At the r2SCAN on HSE06 geometries level, the Cu_Si defect in zinc-blende SiC (3C polytype, charge +1, spin 1, about C3v symmetry, nucleus: Si with 4 C at 1.88 to 1.89 Å, 3.06 Å from the atom with the most spin, mean of 3 alike) (remark: the isotropic part lacks core polarization) shows a ²⁹Si Fermi contact term of 8.12 MHz and a silicon-29 dipolar hyperfine coupling constant (A∥ − A_iso)/2 of 0.21 MHz.